First-principles data

[DFT (LDA)] monoclinic In2AlGa2P4As (space group Cm) (remark: doubtful: it includes the strain energy of another functional's geometry): formation energy referenced to the Imm2 phases of In2Al3P4As and In2Ga3P4As = -0.671 meV atom⁻¹